Calculated properties

When Ag10InSn in C2/m is calculated with DFT-r2SCAN, the average of the 12 shortest interatomic distances from the Ag site is 2.949 Å.